Calculated properties

## monoclinic HfO2 (P21/c), Al on Hf's site next to interstitial H, net spin 1 μB at charge -1 and 0 μB at charge -2, in a metastable form at charge -2
DD-r2SCAN results
remark: one charge is never the lowest (negative U); a lower electronic state was found; depends on the cell's size; such barriers missed their lab check, and real ones can be far lower
classical barrier to electron trapping by the defect in charge state -1, from configuration-coordinate curves: 0.08 eV
Marcus electron-capture barrier, q = -1: 0.09 eV